First-principles data

formula; symmetry; functional; result
YLiS₂; Pnma; r²SCAN; "density ρ 3.23 g/cc; formation energy with respect to competing phases 18 meV/atom; cohesive energy 5.00 eV atom⁻¹"
Co₃Mn₃Ge₂S; P-62m; GGA-PBE; "largest atom-resolved magnetic moment 2.93 μB; μ0M 1.08 T; magnitude of the spin polarization at the Fermi level 69 %; energetic preference for ferromagnetism over the lowest-lying alternative ordering 34 meV per magnetic atom"
Cs3Cr3Sn2Bi6Sb; Pm; r²SCAN; average volume per atom 38.1 Å^3/atom
AuPdRbCl₄; P2₁/m; r²SCAN+rVV10; ΔEf -1.03 eV atom⁻¹
TaVNi2Sn2; P63/mmc; r²SCAN; magnetic moment per atom 0.35 μB/atom
MnPt2Cu; P4/mmm; r²SCAN; ΔEf -0.49 eV atom⁻¹
Ac3SbO3F3; R3m; r²SCAN+rVV10; average volume per atom 19.5 Å^3/atom
Rh₂BaB₂C; I4/mmm; GGA-PBE; magnetic moment per atom 0.00 μB/atom